Simulation summary

Ni₇Pd₉ (I4/mmm) | DFT (r2SCAN) | density: 10.74 g cm⁻³ | mean distance to the closest neighbouring atom: 2.578 angstrom | average distance from the Ni site to its 12 nearest neighbors: 2.654 angstrom
Ag₂S₃SeSnSr (P1) | evGW0@r²SCAN | median photon energy of the optical transitions: 6.035 eV
O₆Si₂SnZn (R3) | MS2 | m_e*: 0.94 m_0
ordered GaTe₀.₅S₀.₅ (R3m) | DFT (r2SCAN) (remark: doubtful) | hole effective mass (harmonic mean over directions): 0.498 m_0
GeInPd₆ (I4/mmm), in the Au₆InGe lattice | DFT (r2SCAN) | average DOS within approximately ±0.2 eV of the Fermi level: 0.621 states/eV per atom
C₁₃H₉NSe (P2₁2₁2₁) | HSE06+D3(BJ) | lowest zone-center optical phonon frequency (negative if imaginary): 18.64 cm⁻¹
Cr₂Nb₅ (R3̄m) | PET-OMat-S (machine-learned potential) | lowest zone-center optical phonon frequency (negative if imaginary): 136.8 cm⁻¹
C₂GePTi₄ (P6̄m2), +0.5% strain applied along the [112̄0] axis | PET-MAD-S 1.6 (machine-learned potential) | mean atomic volume: 12.9 Å3/atom
Ba₂HIO (P1̄), P1̄ ordered phase, 57% dissimilar pairs | DFT (r2SCAN) | m_e*: 1.31 m_0
MgCu2F12 (P-4m2) | rev-vdW-DF2 | E_f: -1.32 eV per atom
alpha-Mg2V2O7 (P21/c) | hybrid DFT (HSE06) | minimum first-shell distance around Mg: 2.025 angstrom | distance from magnesium to the furthest atom in its first coordination sphere: 2.184 angstrom
AgNi₄ (I4/m) | SOGGA | net magnetization: 0.44 Bohr magnetons per atom